Relaxed structures from a DFT study of atomic H adsorbed on Si-terminated PtSi(011) (axes b < a < c) precovered with 12.7 Pt per nm²

They can include metastable forms and reference structures, such as a clean host or a free molecule. Learned potentials proposed many of the starting structures, and made any amorphous part.

A slab (HPt68Si48), relaxed in rev-vdW-DF2 with the first 48 atoms held:
117
Lattice="13.2958 0 0 -5.9615 11.8844 0 0 0 25" pbc="T T F"
Si 6.135 1.099 6
Si 12.101 1.52 6
Si 1.321 4.07 6
Si 7.286 4.491 6
Si -3.494 7.041 6
Si 2.472 7.462 6
Si 4.988 10.012 6
Si -2.342 10.433 6
Pt 3.877 0.831 6.859
Pt 8.06 2.352 6.859
Pt -0.938 3.802 6.859
Pt 3.245 5.323 6.859
Pt 7.544 6.773 6.859
Pt -1.569 8.294 6.859
Pt 2.729 9.744 6.859
Pt 6.912 11.265 6.859
Pt 10.164 0.376 7.21
Pt 1.167 1.826 7.21
Pt 5.35 3.347 7.21
Pt 9.648 4.797 7.21
Pt 0.535 6.318 7.21
Pt 4.834 7.768 7.21
Pt -4.279 9.289 7.21
Pt 0.019 10.739 7.21
Si 7.906 0.108 8.069
Si 10.422 2.658 8.069
Si 3.091 3.079 8.069
Si 5.607 5.629 8.069
Si -1.723 6.051 8.069
Si 0.793 8.601 8.069
Si 6.758 9.022 8.069
Si -4.021 11.572 8.069
Si 4.608 0.151 9.099
Si 7.124 2.701 9.099
Si -0.206 3.122 9.099
Si 2.31 5.672 9.099
Si 8.275 6.093 9.099
Si -2.505 8.643 9.099
Si 3.461 9.065 9.099
Si 5.977 11.615 9.099
Pt 0.567 0.984 9.958
Pt 4.866 2.433 9.958
Pt 9.049 3.955 9.958
Pt 0.051 5.405 9.958
Pt 4.234 6.926 9.958
Pt 8.533 8.376 9.958
Pt -0.58 9.897 9.958
Pt 3.719 11.347 9.958
Pt 11.161 1.976 10.233
Pt 2.156 3.436 10.247
Pt 6.349 4.952 10.223
Pt -2.657 6.415 10.237
Pt 1.528 7.912 10.228
Pt 5.824 9.376 10.249
Pt -3.283 10.89 10.238
Pt 6.969 0.465 10.258
Si -1.888 4.252 11.138
Si 6.581 7.22 11.15
Si 1.77 10.184 11.124
Si 2.929 1.274 11.164
Si 8.872 1.707 11.2
Si 4.032 4.699 11.189
Si -0.763 7.652 11.205
Si 7.719 10.627 11.192
Si 4.491 10.562 12.244
Si -0.388 1.257 12.346
Si 5.576 1.596 12.271
Si 0.752 4.606 12.29
Si 3.279 7.168 12.334
Si 9.212 7.568 12.267
Si -1.565 10.157 12.327
Si 8.066 4.193 12.357
Pt 10.483 0.96 12.849
Pt 1.624 2.441 12.84
Pt 5.66 3.893 12.778
Pt 10.06 5.401 12.804
Pt 0.864 6.897 12.839
Pt -3.962 9.841 12.84
Pt 5.271 8.373 12.852
Pt 0.459 11.296 12.861
Pt -1.197 3.392 13.228
Pt 7.289 6.36 13.231
Pt 2.565 9.347 13.175
Pt 3.664 0.41 13.255
Pt 7.834 2.024 13.328
Pt 6.756 11 13.34
Pt 3.048 5.045 13.362
Pt -1.752 8.028 13.353
Si 9.373 0.457 14.878
Si 4.648 3.547 14.857
Pt 8.528 4.444 14.904
Si -0.231 6.569 14.92
Pt 0.076 1.618 14.976
Pt 3.786 7.501 14.976
Si 8.534 9.365 15.006
Si 1.181 10.011 15.107
Pt -1.104 10.524 15.08
Si 2.323 0.908 15.302
Si 10.835 3.667 15.38
Si 6.019 6.789 15.371
Pt -2.471 6.054 15.451
Pt 6.185 9.199 15.535
Pt 7.122 0.455 15.64
Pt 2.368 3.349 15.564
Pt -0.189 4.296 15.582
Pt 8.315 7.116 15.649
Pt 4.573 1.361 15.671
Pt 3.453 10.114 15.671
Pt 5.513 11.883 15.766
Pt 1.819 6.096 16.029
Pt -2.757 8.701 15.984
Pt 6.575 3.195 16.124
Pt -5.096 11.254 16.242
Pt 9.273 2.254 16.291
Pt 4.563 5.282 16.331
Pt 0.083 8.372 16.335
H 1.376 7.376 17.109

A slab (HPt68Si48), relaxed in rev-vdW-DF2 with the first 48 atoms held:
117
Lattice="13.2958 0 0 -5.9615 11.8844 0 0 0 25" pbc="T T F"
Si 6.135 1.099 6
Si 12.101 1.52 6
Si 1.321 4.07 6
Si 7.286 4.491 6
Si -3.494 7.041 6
Si 2.472 7.462 6
Si 4.988 10.012 6
Si -2.342 10.433 6
Pt 3.877 0.831 6.859
Pt 8.06 2.352 6.859
Pt -0.938 3.802 6.859
Pt 3.245 5.323 6.859
Pt 7.544 6.773 6.859
Pt -1.569 8.294 6.859
Pt 2.729 9.744 6.859
Pt 6.912 11.265 6.859
Pt 10.164 0.376 7.21
Pt 1.167 1.826 7.21
Pt 5.35 3.347 7.21
Pt 9.648 4.797 7.21
Pt 0.535 6.318 7.21
Pt 4.834 7.768 7.21
Pt -4.279 9.289 7.21
Pt 0.019 10.739 7.21
Si 7.906 0.108 8.069
Si 10.422 2.658 8.069
Si 3.091 3.079 8.069
Si 5.607 5.629 8.069
Si -1.723 6.051 8.069
Si 0.793 8.601 8.069
Si 6.758 9.022 8.069
Si -4.021 11.572 8.069
Si 4.608 0.151 9.099
Si 7.124 2.701 9.099
Si -0.206 3.122 9.099
Si 2.31 5.672 9.099
Si 8.275 6.093 9.099
Si -2.505 8.643 9.099
Si 3.461 9.065 9.099
Si 5.977 11.615 9.099
Pt 0.567 0.984 9.958
Pt 4.866 2.433 9.958
Pt 9.049 3.955 9.958
Pt 0.051 5.405 9.958
Pt 4.234 6.926 9.958
Pt 8.533 8.376 9.958
Pt -0.58 9.897 9.958
Pt 3.719 11.347 9.958
Pt 11.162 1.976 10.23
Pt 2.152 3.431 10.246
Pt 6.351 4.95 10.223
Pt -2.66 6.409 10.234
Pt 1.534 7.922 10.236
Pt -3.285 10.891 10.233
Pt 6.967 0.464 10.255
Pt 5.823 9.38 10.251
Si -1.892 4.252 11.138
Si 6.577 7.223 11.146
Si 1.776 10.194 11.134
Si 2.918 1.273 11.161
Si 8.869 1.707 11.194
Si 4.041 4.687 11.178
Si -0.764 7.651 11.196
Si 7.712 10.634 11.196
Si 5.581 1.598 12.267
Si 8.073 4.191 12.349
Si 0.736 4.601 12.291
Si 3.272 7.166 12.339
Si 9.217 7.571 12.258
Si -1.563 10.15 12.321
Si 4.473 10.556 12.263
Si -0.392 1.263 12.37
Pt 10.492 0.957 12.842
Pt 5.663 3.892 12.787
Pt 10.059 5.41 12.809
Pt 0.857 6.891 12.832
Pt -3.966 9.842 12.826
Pt 1.622 2.436 12.858
Pt 5.267 8.37 12.857
Pt 0.451 11.301 12.855
Pt 3.661 0.408 13.241
Pt -1.209 3.417 13.237
Pt 7.296 6.353 13.217
Pt 2.535 9.34 13.204
Pt 7.847 2.034 13.329
Pt 3.04 5.016 13.324
Pt -1.757 8.021 13.342
Pt 6.745 10.995 13.341
Si 9.396 0.482 14.866
Si 4.62 3.52 14.851
Pt 8.548 4.462 14.917
Si -0.198 6.578 14.927
Pt 3.702 7.462 14.931
Pt -0.012 1.629 14.979
Si 8.474 9.372 14.97
Pt -1.103 10.515 15.047
Si 1.174 9.928 15.156
Si 2.273 0.965 15.254
Si 5.967 6.813 15.288
Si 10.847 3.687 15.4
Pt -2.472 6.087 15.451
Pt 6.164 9.195 15.543
Pt 7.133 0.412 15.598
Pt 2.348 3.356 15.594
Pt -0.189 4.315 15.617
Pt 8.274 7.122 15.644
Pt 4.544 1.328 15.67
Pt 3.476 10.126 15.671
Pt 11.442 0.037 15.95
Pt -2.809 8.737 15.941
Pt 6.587 3.144 16.039
Pt 1.794 6.117 16.097
Pt -5.099 11.277 16.206
Pt 9.289 2.26 16.296
Pt 4.55 5.28 16.3
Pt 0.016 8.348 16.364
H 4.487 10.877 16.961

A slab (HPt68Si48), relaxed in rev-vdW-DF2 with the first 48 atoms held:
117
Lattice="13.2958 0 0 -5.9615 11.8844 0 0 0 25" pbc="T T F"
Si 6.135 1.099 6
Si 12.101 1.52 6
Si 1.321 4.07 6
Si 7.286 4.491 6
Si -3.494 7.041 6
Si 2.472 7.462 6
Si 4.988 10.012 6
Si -2.342 10.433 6
Pt 3.877 0.831 6.859
Pt 8.06 2.352 6.859
Pt -0.938 3.802 6.859
Pt 3.245 5.323 6.859
Pt 7.544 6.773 6.859
Pt -1.569 8.294 6.859
Pt 2.729 9.744 6.859
Pt 6.912 11.265 6.859
Pt 10.164 0.376 7.21
Pt 1.167 1.826 7.21
Pt 5.35 3.347 7.21
Pt 9.648 4.797 7.21
Pt 0.535 6.318 7.21
Pt 4.834 7.768 7.21
Pt -4.279 9.289 7.21
Pt 0.019 10.739 7.21
Si 7.906 0.108 8.069
Si 10.422 2.658 8.069
Si 3.091 3.079 8.069
Si 5.607 5.629 8.069
Si -1.723 6.051 8.069
Si 0.793 8.601 8.069
Si 6.758 9.022 8.069
Si -4.021 11.572 8.069
Si 4.608 0.151 9.099
Si 7.124 2.701 9.099
Si -0.206 3.122 9.099
Si 2.31 5.672 9.099
Si 8.275 6.093 9.099
Si -2.505 8.643 9.099
Si 3.461 9.065 9.099
Si 5.977 11.615 9.099
Pt 0.567 0.984 9.958
Pt 4.866 2.433 9.958
Pt 9.049 3.955 9.958
Pt 0.051 5.405 9.958
Pt 4.234 6.926 9.958
Pt 8.533 8.376 9.958
Pt -0.58 9.897 9.958
Pt 3.719 11.347 9.958
Pt 6.974 0.473 10.238
Pt 11.155 1.966 10.232
Pt 6.345 4.948 10.239
Pt 1.534 7.917 10.234
Pt 5.817 9.374 10.244
Pt -3.275 10.899 10.218
Pt 2.146 3.428 10.276
Pt -2.656 6.402 10.261
Si -1.876 4.232 11.14
Si 1.788 10.194 11.14
Si 2.903 1.282 11.156
Si 8.87 1.708 11.205
Si 4.053 4.685 11.188
Si 6.589 7.219 11.166
Si -0.756 7.648 11.197
Si 7.695 10.643 11.173
Si -0.422 1.253 12.282
Si 5.561 1.635 12.262
Si 8.059 4.23 12.319
Si 0.89 4.609 12.254
Si 3.27 7.222 12.332
Si 9.241 7.532 12.266
Si 4.416 10.565 12.31
Si -1.565 10.127 12.352
Pt 5.671 3.906 12.847
Pt 0.859 6.911 12.842
Pt 5.279 8.386 12.847
Pt -3.969 9.835 12.752
Pt 0.422 11.337 12.795
Pt 10.486 0.978 12.862
Pt 1.572 2.378 12.926
Pt 10.098 5.341 12.86
Pt 3.642 0.424 13.219
Pt -1.044 3.439 13.209
Pt 2.465 9.356 13.248
Pt 7.879 2.101 13.342
Pt 3.119 5.085 13.341
Pt 7.33 6.372 13.26
Pt -1.805 7.959 13.327
Pt 6.718 11.02 13.324
Si 8.319 9.546 14.834
Si -0.291 6.506 14.879
Pt -1.1 10.398 14.893
Si 9.412 0.705 14.974
Si 4.944 3.453 15.045
Pt 3.766 7.654 15.037
Si 10.781 4.149 15.062
Pt 8.497 4.651 15.099
Pt 0.163 1.749 15.19
Si 2.386 0.945 15.29
Si 6.005 6.889 15.307
Pt 7.161 0.114 15.421
Si 1.234 9.624 15.431
Pt 4.677 1.205 15.648
Pt 2.575 3.355 15.562
Pt 6.048 9.325 15.556
Pt 3.517 10.305 15.588
Pt 1.845 6.005 15.669
Pt -2.522 6.459 15.697
Pt 8.248 7.372 15.667
Pt -0.29 4.323 15.754
Pt 11.484 0.184 16.008
Pt 6.94 2.738 16.004
Pt -3.065 9.212 16.146
Pt 4.519 5.364 16.231
Pt 9.751 2.518 16.329
Pt -0.372 8.258 16.34
Pt -4.955 11.283 16.305
H 12.47 1.477 16.661
